DFT results

Formula & Case & Theory & Remark & Fraction of sites with stable charge state +2 [%] & Fraction of sites with stable charge state 0 [%] \\
\hline
an O vacancy in amorphous In-Ge oxide (In:Ge = 5:1) & 23 sampled sites that can trap electrons, Fermi level at the conduction band minimum & DD-PBE0 & a learned potential made the glass; not checked against measurements & 65 & 35 \\